Calculated properties

HISS run on La2Au4ZnGa3 [P-4m2, #115], In replacing Ga (5-fold site), 1 of 12 replaced finished: DOS within ~0.4 eV of EF = 0.437 states/eV per atom
LDA run on Ca4IrPt [C2/c], (001) surface, 7.8 Å film finished: DOS within ~0.2 eV of EF = 0.547 states/eV per atom
HSE06 run on TaAsO5 [P4/n, #85] finished: calculated min. direct gap = 5.917 eV
HSE06 run on La2Pd2PAsO2 [P4mm, #99], neutral As antisite on the P site, 32-site supercell finished: DOS within ~0.4 eV of EF = 0.302 states/eV per atom